With r2SCAN + transition-state theory with r2SCAN vibrations, we obtain for the Ni adatom on the mixed Al/Ni-terminated NiAl(110) surface (CsCl structure) (ideal cut) (remark: this method missed its lab check on pure metals' adatoms; uses lower magnetic states in which it wasn't relaxed) a log10 of the defect diffusion coefficient along [001] in cm²/s at 300 °C of -6.0, a log10(δD_s / cm³ s⁻¹) at 100 °C along [001], stoichiometric crystal of -36.2, a log10(δD_s / cm³ s⁻¹) at 300 °C along [001], stoichiometric crystal of -27.2 and a log10(δD_s / cm³ s⁻¹) at 400 °C along [001], stoichiometric crystal of -24.7.
With rev-vdW-DF2, we obtain for the reaction SiOC(CH3)(CHC(CH3)(O))* → acac* + Si* on Ni(111) (acac: acetylacetonate) (remark: not checked against measurements) a ΔE$_{r}$ (each adsorbed species calculated separately) of 0.35 eV.
With HSE, we obtain for chromium in an interstitial position in α-quartz SiO$_{2}$ (in the lowest form on its migration path) (remark: the supercell may bias an open shell's anisotropy; not checked against measurements) a lowest principal value of the defect elastic dipole, q = +2, Fermi energy at the valence-band maximum (expansion positive) of -2.6 eV, an intermediate principal value of the elastic dipole tensor (positive = expansive) for charge state +2, Fermi level at the VBM of -0.9 eV and a highest principal component of the elastic dipole tensor, P$_{max}$ (charge state +2, Fermi level at the valence band maximum, positive for expansion of the host) of 4.3 eV.
Calculations on an In atom (neighbours O at 2.07, 2.12, 2.13, 2.14 and 2.36 Å; nearest metal Zn at 3.20 Å; 2.57 Å from the defect) at an O vacancy (charge +2; the missing O was bonded to 1 In, 1 Ga and 1 Zn; nearest metals Zn at 2.3 Å, In at 2.6 Å, Ga at 2.7 Å, Zn at 3.2 Å and In at 3.4 Å) in InGaZnO$_{4}$ in the amorphous state with LAK ΔSCF on r2SCAN geometries (remark: not checked against measurements; a learned potential made the glass; without the cell's charged background, about 0.2 eV higher per unit of positive charge) yield an In 3d XPS binding energy shift vs. the mean over In atoms in the defect-free film of 0.19 eV.
Calculations on lutetium cobalt carbide (LuCoC$_{2}$) (Amm2) (r2SCAN structure, axes a < b < c) with r2SCAN + Boltzmann transport with a constant mean free path (remark: not checked against measurements) yield an orbital contribution to the transverse MR ratio (3-axis avg., B·λ = 100 T·nm) of 1.1 %, an orbital contribution to the transverse MR ratio (3-axis avg., B·λ = 1000 T·nm) of 35 %, a longitudinal orbital MR (three-axis average, field × mean free path = 100 T nm) of 0.47 % and a longitudinal orbital MR (three-axis average, field × mean free path = 1000 T nm) of 11 %.
With ωB97M-V//ωB97X-D3(BJ), we obtain for gaseous MoCp(OMe)2 (name: (cyclopentadienyl)dimethoxomolybdenum) a spin multiplicity of the ground state of 2.
Calculations on an ordered monolayer of the thiol C12H26S (R-SH → RS* + ½ H2, R = dodecyl) on clean Mo(110) single-crystal surface (3.58 molecules per nm², 1 per cell) with optB88-vdW on rev-vdW-DF2 geometries (remark: this kind of calculation missed its lab check; such changes were mostly too negative; noisy by about 0.05 eV) yield a work function change upon coating of -1.57 eV.
With r²SCAN, we obtain for an O atom (bonded to 2 In, 1 Ga and 1 Zn; 3.21 Å from the defect) at an O vacancy holding one H (charge -1; as H on metal; the missing O was bonded to 1 In and 2 Ga; nearest metals Ga at 1.8 Å, In at 2.1 Å, Ga at 2.7 Å, In at 3.2 Å and Zn at 3.3 Å) in amorphous In-Ga-Zn oxide (In:Ga:Zn = 2:1:1) (remark: not checked against measurements; a learned potential made the glass; it may ionize in a larger cell; metals trap two of the electrons, and in HSE06 such forms are almost never as stable as charge +1; includes a lasting rearrangement of the glass; without the cell's charged background, about 0.2 eV higher per unit of positive charge; with the core hole its sign may differ) an O 1s XPS binding energy shift (initial-state approximation) referenced to the mean of all O sites in the defect-free film of 0.07 eV and a defect-induced initial-state shift in the O 1s binding energy of the same atom of 0.18 eV.
Calculations on a lone Ru atom on unsupported monolayer 1H-MoS$_{2}$ with one S vacancy on the upper face, under 4% in-plane biaxial tension with HSE06+rVV10 on r2SCAN+rVV10 geometries (remark: not checked against measurements; from below, a trap on the path costs more to leave) yield a through-sheet diffusion barrier from above, starting at the landing site of 2.24 eV and a bottom-to-top penetration barrier (E$_{b}$) from the as-landed adsorbed state of 0.67 eV.
Calculations on CH$_{3}$C(C)CCH$_{2}$ adsorbed on Ru/Si-terminated CsCl-type RuSi(110) with RPBE//rev-vdW-DF2 (remark: the same calculation in rev-vdW-DF2 missed its lab check) yield a formation energy with CH$_{4}$(g) and H$_{2}$(g) as reference states of 7.09 eV.
With r2SCAN+rVV10, we obtain for Mo-substitutional La in freestanding ML 2H-MoS$_{2}$ (remark: such values missed their lab check) a (0/+1) thermodynamic transition level above the valence band edge of -0.08 eV, a (0/+1) thermodynamic transition level below the conduction band edge of 1.85 eV, a vacuum-referenced (+1/0) charge transition level of -6.24 eV, a (-1/0) thermodynamic transition level above the valence band edge of 0.84 eV, a (-1/0) thermodynamic transition level below the conduction band edge of 0.93 eV and a vacuum-referenced (0/-1) charge transition level of -5.32 eV.
With r2SCAN on r2SCAN+rVV10 geometries, we obtain for a C atom (bonded to 2 H and C, and to N of the surface) of intact adsorbed C2H4 on bare AlN(10$\bar{1}$0) surface (coverage 1.08 per nm²) a ground-state q$_{Bader}$(C) of 0.22 e, a Bader charge of C with the core hole (hole charge included) of -0.76 e and an adsorbate Bader electron gain in the core-hole state (overstates charge transfer) of 0.62.
With PBEsol ΔSCF on r2SCAN+rVV10 geometries, we obtain for an O atom (bonded to S, and to Ir of the surface) of intact adsorbed SO2 on uncovered (111) face of iridium (coverage 0.98 per nm²) an E$_{B}$(O 1s) (E$_{F}$ = 0, calibrated to one experimental line) of 530.44 eV.
With scalar-relativistic r2SCAN, we obtain for an isolated pair of neutral N and Hg atoms (lowest electronic state found, spin-unrestricted) a ⟨S^2⟩ at 0.2 Å separation of 0.75, a ⟨S^2⟩ at 0.25 Å separation of 0.76, a ⟨S^2⟩ at 0.3 Å separation of 0.76, a ⟨S^2⟩ at 0.35 Å separation of 0.76, a ⟨S^2⟩ at 0.4 Å separation of 0.75 and a ⟨S^2⟩ at 0.45 Å separation of 0.75.
With ωB97M-V//ωB97X-D3(BJ), we obtain for the gas-phase dissociation In(C5Me5)⁻ → In + C5Me5⁻ (remark: not checked against measurements; the ion is at best metastable) an energy change on dissociation at 0 K of 1.28 eV.
Calculations on one W atom on free-standing graphene with a trivacancy with r2SCAN+rVV10 (remark: this method missed its lab check) yield an E$_{bind}$ at the most favourable binding site, free-atom reference, positive when bound of 9.79 eV, an E$_{f}$ at the lowest-energy site (μ_W = bulk W) of -1.43 eV and a lowest-energy-site energy with respect to an adatom on the pristine monolayer of -9.20 eV.